Q: What does rev-vdW-DF2 give for Pt(111) with adsorbed cyclo-CH2CH2CH2CH2CHCH?
A: The shortest bond from adsorbate C to surface Pt is 2.12 Å and the longest C-C bond length within the adsorbate is 1.55 Å.